First-principles data

HSE06 predicts that Sn on In's site next to a vacancy of Ga in InGaZnO4 (P2/m) (with its cations ordered, in its lowest form at each charge) (remark: the supercell may bias an open shell's anisotropy; not checked against measurements) has a biaxial strain coefficient of the formation energy ((001) plane, tensile strain positive) in charge state -1, Fermi energy at the valence-band maximum of -80 meV/% and a rate of change of formation energy with axial tensile strain, stress applied along [100] only, charge -1, electron chemical potential at the valence band maximum of -9 meV/%.
transition-state theory on ωB97M-V//r2SCAN+rVV10 predicts that the ligand transfer F* + SiCl2(CH3)2 → Cl* + SiFCl(CH3)2, which hands Cl to a top Si atom (originally bonded to 3 O and 1 F) on amorphous SiO2 with 4.1 F/nm² (lateral cell area of 1.45 nm²) (remark: r2SCAN+rVV10 missed its lab check on barriers; one patch of a glass that a learned potential made) has a log10 of the rate per vacant site in s⁻¹ for barrier crossing from the gas phase, 1 Torr and 150 °C of -16.3, a log10 of the rate per vacant site in s⁻¹ for barrier crossing from the gas phase, 1 Torr and 250 °C of -13.1, a log10 of the rate per vacant site in s⁻¹ for barrier crossing from the gas phase, 1 Torr and 350 °C of -11.0, a lg(k/s⁻¹) at 150 °C, reactant already adsorbed of -10.9, a lg(k/s⁻¹) at 250 °C, reactant already adsorbed of -6.6 and a lg(k/s⁻¹) at 350 °C, reactant already adsorbed of -3.7.